{"formula": "O vacancy with Mg in place of Hf beside it near the interface of amorphous HfO2 on amorphous SiO2", "case": "1.2 Å into the a-HfO2 from interface 1", "xc": "HSE06", "remark": "one site in one model; this method missed its lab check", "Fermi contact coupling of 17O at the atom carrying the most spin, charge state +1 [MHz]": -45.6}